Simulation summary

Compound	Space group	System	Theory	Remark	Result
bare Ru(0001)	-	reaction PhNMe2 → C8H10N* + H* (by C-H scission; PhNMe2 = N,N-dimethylaniline), 1.01 nm² cell, gas at 10 Pa	transition-state theory on r2SCAN+rVV10	this method missed its lab check on sticking probabilities; assumes that the H is carried off	log10 of the site-normalised net rate (s⁻¹) at 150 °C, parallel reactions not considered 4.3; log10 of the site-normalised net rate (s⁻¹) at 250 °C, parallel reactions not considered 4.3; log10 of the site-normalised net rate (s⁻¹) at 350 °C, parallel reactions not considered 4.3; log10 of the site-normalised net rate (s⁻¹) at 450 °C, parallel reactions not considered 4.3
amorphous SiO2 with 4.1 OH per nm²	-	bis(tert-butylimido)bis(dimethylamido)molybdenum adsorbed on a full inhibitor layer of butylphosphonic acid (bound by BuPO3H2 + OH* → PC4H10O3* + H2O; 3.4 per nm²), 1.45 nm² cell	r2SCAN+rVV10	not checked against measurements; one patch of a glass that a learned potential made; the slab has a lower form	E_ads of the molecule (negative = bound) -0.94 eV
pair of Ru(0001) electrodes separated by amorphous HfO2	-	Hf atom (bonded to 6 O at 2.01 to 2.36 Å and 1 Ru at 2.86 Å; 2.7 Å into the amorphous HfO2 from the electrode's outer plane) in a stack	PBEsol ΔSCF on r2SCAN geometries	atoms' shifts narrowly missed their lab check; one small model of the interface; the stack has a lower, rebuilt form; the oxide's binding energies are probably too high	ΔBE (Hf 4f, Fermi-referenced solid minus vacuum-referenced HfF4 gas) -9.13 eV
Ga2O3 in the amorphous phase	-	O atom (bonded to 4 Ga at 1.93 to 2.17 Å), defect-free, melt-quenched sample 3	HSE06 on r2SCAN geometries	such values missed their lab check; a learned potential made the glass	¹⁷O quadrupolar coupling constant C_Q 3.46 MHz
amorphous Ga-Zn oxide (Ga:Zn = 1:1)	-	Zn atom (with a share of the trapped electrons; neighbours O at 1.93, 2.08 and 2.14 Å; nearest metal Ga at 2.41 Å; 3.67 Å from the defect) at interstitial H (charge -1; as a hydroxyl; nearest metals Ga at 2.4 Å, Zn at 2.4 Å, Ga at 2.7 Å, Ga at 2.8 Å and Ga at 2.8 Å)	HSE06 on r2SCAN geometries	such values missed their lab check; a learned potential made the glass; metals trap two of the electrons, and in HSE06 such forms are almost never as stable as charge +1; includes a lasting rearrangement of the glass	zinc-67 quadrupolar coupling C_Q -20.7 MHz; electric field gradient asymmetry parameter 0.46
gas-phase dissociation BMeI2⁻ → BI2 + CH3⁻	-	-	ωB97M-V//ωB97X-D3(BJ)	not checked against measurements	0 K dissociation energy 5.12 eV
gas-phase dissociation ZnCl2(PMe3) → ZnCl(PMe3) + Cl	-	-	B2GP-PLYP-D3(BJ)//ωB97X-D3(BJ)	not checked against measurements	0 K bond dissociation energy 4.64 eV
4H-SiC	P63mc	interstitial Fe, net spin 3 μB at charge +1 and 2 μB at charge 0, in a metastable form at charge +1	DD-r2SCAN	such values missed their lab check	emission linewidth at 0 K for electron capture by the +1 charge state 0.39 eV; emission linewidth at 0 K for hole capture by the 0 charge state 0.40 eV
N-doped amorphous In-Zn-O (one N_O, In:Zn = 1:1)	-	n-type limit (EF at the CBM), ½N2 and ½O2 reservoirs, O site with pre-defect bonds Zn–O 1.97, 1.98, 2.02 Å and In–O 2.21 Å	DD-PBE0	a learned potential made the glass; not checked against measurements, and a related check on crystals missed; one site in one model	formation energy in charge state +1 5.57 eV; formation energy in charge state -1 3.85 eV
TiAlN2	I41/amd	diffusion of interstitial Cu, ordered phase of the alloy	r2SCAN	-	net Bader charge of the Cu atom in the transition state 0.23 e; magnetic moment of Cu at the transition state 0.0 Bohr magnetons; saddle-point relaxation volume 18.4 Å³; minimum Cu-N distance at the transition state 1.80 angstrom; minimum Cu-Al distance at the transition state 1.98 angstrom; minimum Cu-Ti distance at the transition state 2.13 angstrom
short-circuited NiSi2(111)/AlN(0001)/NiSi2(111) capacitor with a wurtzite film and Si-terminated electrodes	-	8 cation layers thick, fluorite-structure NiSi2 strained to match the film, single domain with abrupt interfaces	r2SCAN+rVV10	this method missed its lab check; the electrode is strained by up to 5.8%; an electrode reconstructed; includes any change in the interface's bonding	change in electron barrier height on polarisation reversal (pointing away from the electrode minus towards it) -1.02 eV; ΔφBn on switching P from pointing toward the electrode to pointing away from it, scaled to the thick-film limit -0.98 eV; effective screening length -0.032 angstrom
the gas-phase dissociative electron attachment e⁻ + MoO2(acac)2 → MoO(acac)2⁻ + O	-	acac: acetylacetonato	B2GP-PLYP-D3(BJ)//ωB97X-D3(BJ)	not checked against measurements; a ground state's spin is unsure	thermodynamic threshold (T = 0 K) 5.25 eV